DFT results

NbCrN2 in P4/mmm was studied in revTPSS, where its density of states N(E) averaged over approximately EF ± 0.2 eV equals 0.438 states/eV per atom, its avg. Fermi velocity vF equals 6.125 10⁵ m/s, its spin polarization near EF equals 0.25 % and its maximum atom-resolved spin moment equals 2.378 μ_B.
tetragonal PbSiGe2 in P-4m2 (at the lattice parameters of SnSiGe2) was studied in LAK, where its density of states N(E) averaged over approximately EF ± 0.2 eV equals 0.034 states/eV per atom.
Within PBE, cubic CuPt7 in Fm-3m ([110] axis strained uniaxially by -0.5%) is found to have a density of states N(E) averaged over approximately EF ± 0.2 eV of 1.165 states/eV per atom.
cubic NbMo in Pm-3m was studied in PBE, where its density of states N(E) averaged over approximately EF ± 0.2 eV equals 0.607 states/eV per atom and its avg. Fermi velocity vF equals 8.141 10⁵ m/s.
Within LDA, PtCu3Al6 in Pm (+2% uniaxial strain along [001], other dimensions held) is found to have a density of states N(E) averaged over approximately EF ± 0.2 eV of 0.274 states/eV per atom.
tetragonal RuPt2Ni in P4/mmm (uniaxial strain ∥ [110]: -3.6%, transverse dimensions constant) was studied in PBE, where its density of states N(E) averaged over approximately EF ± 0.2 eV equals 1.536 states/eV per atom, its E_strained − E_unstrained equals 29.80 meV per atom and its stress along the uniaxial loading direction (positive for tension) equals -20.08 GPa.
monoclinic Ti2ZrNbSi4 in Pm was studied in PBEsol, where its density of states N(E) averaged over approximately EF ± 0.2 eV equals 0.468 states/eV per atom.
C15 CaPt2 in Fd-3m was studied in TPSS, where its density of states N(E) averaged over approximately EF ± 0.2 eV equals 0.715 states/eV per atom.
YMnSi in P4/nmm was studied in RPBE, where its density of states N(E) averaged over approximately EF ± 0.2 eV equals 0.716 states/eV per atom, its spin polarization near EF equals -45.04 % and its maximum atom-resolved spin moment equals 2.001 μ_B.
Within SCAN, orthorhombic ordered IrGe0.5Si0.5 in Pmn21 is found to have a density of states N(E) averaged over approximately EF ± 0.2 eV of 0.490 states/eV per atom.
Within PBE, tetragonal Sr2HfRuO6 in I4/m ([110] axis strained uniaxially by -2.4%) is found to have a density of states N(E) averaged over approximately EF ± 0.2 eV of 0.277 states/eV per atom, a spin polarization near EF of -98.76 %, a maximum atom-resolved spin moment of 1.398 μ_B, an E_strained − E_unstrained of 7.178 meV per atom and a stress along the uniaxial loading direction (positive for tension) of -7.074 GPa.
trigonal InGa2As2Sb in P3m1 was studied in PBE+D3 (remark: doubtful), where its density of states N(E) averaged over approximately EF ± 0.2 eV equals 0.025 states/eV per atom.